Calculated properties

Calculations on the complex formed by a vacancy on the boron sublattice and an interstitial hydrogen atom in boron nitride (space group F-43m, No. 216) (charge -1, spin 1/2, about Cs symmetry, nucleus: B with 4 N at 1.49 to 1.60 Å, 3.06 Å from the atom with the most spin, mean of 2 alike) with HSE06 (remark: in a test radical the isotropic part was over 25% off the all-electron value) yield a principal ¹¹B hyperfine coupling constant of smallest magnitude of -1.82 MHz, an intermediate-magnitude principal value of the ¹¹B hyperfine tensor of -3.42 MHz, a principal ¹¹B hyperfine coupling constant with the largest absolute value of -4.01 MHz and a core spin-polarisation contribution to the ¹¹B Fermi contact term of 0.32 MHz.